Q: What does MACE-MPA-0 (machine-learned potential) give for monoclinic CoSb2 (P21/c)?
A: The energy relative to the Pnnm structure is -8.44 meV/atom.

Task: estimate the RPBE result for InS (F-43m) (remark: doubtful: it includes the strain energy of another functional's geometry).
Answer: energy relative to the Pnnm structure 215.3 meV/atom

Q: What does GGA-PBEsol give for fluorite-type SrCl2 (Fm-3m)?
A: The energy relative to the Pnnm structure is -56.82 meV/atom.

Task: estimate the PBE+D3(BJ) result for rutile-type CaBr2.
Answer: energy relative to the Pnnm structure 7.76 meV/atom

Q: What does r²SCAN give for orthorhombic FeSb2 (Pnnm) (initial space group Pnn2)?
A: The energy relative to the Pnnm structure is 0.00 meV/atom.